Calculations on SnO2 (#14) (same cell size and shape as ZrO2) with HSE06 yield a calculated band gap of 2.29 eV. Measurements on unstrained SnO2 (P42/mnm) find a band gap of 3.5 eV (approximate).
With PBE, we obtain for CoCu3 (#65) (biaxially strained by -1.5% in the (001) plane) a calculated band gap of 0.00 eV.
With PBEsol, we obtain for ScTaInC (#186) (biaxially strained by +0.8% in the (0001) plane) a calculated band gap of 0.00 eV.
Calculations on a sheet of WMoS4 (+1.5% biaxial strain in its plane) with RPBE yield a calculated band gap of 1.33 eV.
With revTPSS, we obtain for WNb3S7Se (#156) (biaxially strained by +1% in the (0001) plane) a calculated band gap of 0.00 eV.
Calculations on Al4NPAs2 (#160) with PBE yield a calculated band gap of 0.00 eV.
Calculations on hexagonal CdS (+6.75% shear, axes [11-20] and [0001]) with r2SCAN yield a calculated band gap of 1.52 eV. Experimentally, unstrained CdS (wurtzite, P63mc) has a band gap of 2.5 eV.
Calculations on CdSnO2 (P4/nmm) (on the lattice of MgSnO2) with PBE+D3(BJ) yield a calculated band gap of 0.67 eV.
With GW (G0W0 from PBE), we obtain for CsGeI3 (R3m) a calculated band gap of 1.56 eV. As measured, it has a band gap of 1.6 eV.
With HSE06+D3(BJ), we obtain for a 2D sheet of AsSbSTe2 (remark: doubtful: the k-points may have missed a band edge, or a crossing of bands) a calculated band gap of 1.36 eV.
Calculations on MgSnGe2O4 (#107) (under 2 GPa) with r2SCAN yield a calculated band gap of 1.10 eV.
With r2SCANh, we obtain for Pb2ZrTiO6 (I4/m) a calculated band gap of 3.22 eV.
Calculations on a sheet of BiSb3S6 (+0.8% biaxial strain in its plane) with PBE+D3(BJ) yield a calculated band gap of 0.72 eV.
With PBEsol, we obtain for SnSi4C5 (#44) (biaxially strained by -1% in the (001) plane) a calculated band gap of 0.67 eV.
With PBEsol, we obtain for Hf2WMo3N6 (#156) (biaxially strained by -2.25% in the (0001) plane) a calculated band gap of 0.00 eV.
With GLLB-SC, we obtain for theta-Al2O3 (uniaxial strain ∥ [010]: +4.5%) a calculated band gap of 7.55 eV. Experimentally, unstrained Al2O3 (θ, C2/m) has a band gap of 7.4 eV.
With PBE+D3, we obtain for Ge3N2O3 (#36) a calculated band gap of 1.37 eV.
Calculations on LiCaAlF6 (#163) with HSE06@PBE yield a calculated band gap of 10.16 eV. Experimentally, LiCaAlF6 (P-31c) has an optical gap of 10.7 eV (optical absorption edge).
With TPSS, we obtain for LaVO3 (#221) (remark: not the ground state) a calculated band gap of 0.00 eV. Experimentally, LaVO3 (Pnma) has an optical gap of 1.0 eV (indirect absorption edge, approximate).
With HSE06@PBE, we obtain for HfZrO4 (P-4m2) (+2.4% biaxial strain in the (001) plane, other dimensions held) a calculated band gap of 5.89 eV.
With LDA, we obtain for Ga2CS (P3m1) (+3.6% biaxial strain in the (10-10) plane) a calculated band gap of 0.89 eV.
With PBE, we obtain for TiRu2Al (#123) (+3% [001] uniaxial strain, lateral dimensions fixed) a calculated band gap of 0.00 eV.
Calculations on Ba2LaRuO6 (#12) with PBE0 yield a calculated band gap of 3.00 eV.
Calculations on Cd4SSeTe2 (#156) (uniaxial strain ∥ [0001]: +1%) with optB88-vdW yield a calculated band gap of 0.00 eV.